Calculated properties

Q: What does MACE-MPA-0 (machine-learned potential) give for BaMnPBi (I4/mmm) (remark: not the ground state)?
A: The bulk modulus B<sub>0</sub> is 32 GPa.

Task: estimate the GGA-PBE result for Mg (Fm-3m).
Answer: bulk modulus B<sub>0</sub> 36 GPa
In the lab, Mg (hcp, P63/mmc) shows a bulk modulus of 35.6 GPa (298 K, annealed).

Q: What does GGA-PBEsol give for SrRu<sub>2</sub>ZrO<sub>6</sub> (No. 155) (on the lattice of SrFe2ZrO6)?
A: The theoretical energy band gap is 0.00 eV.

Q: What does r2SCAN+D3(BJ) give for NaCl-type SnSb?
A: The bulk modulus B<sub>0</sub> is 62 GPa.